Calculated properties

formula & case & functional & remark & electric quadrupole coupling constant C_Q of the O-17 nucleus [MHz] \\
\hline
low-density a-InGaZnO$_{4}$ (ρ = 5.24 g/cm³) & O atom (bonded to 2 In and 2 Zn; to 2 In and 1 Zn without the defect; 2.85 Å from the defect) at an O vacancy holding one H (charge -1; as H on metal; the missing O was bonded to 2 In and 2 Zn; nearest metals In at 1.5 Å, In at 2.1 Å, Zn at 2.5 Å, Zn at 2.6 Å and Ga at 3.9 Å) & LAK on r2SCAN geometries & such values missed their lab check; a learned potential made the glass; metals trap two of the electrons, and in HSE06 such forms are almost never as stable as charge +1 & 2.23 \\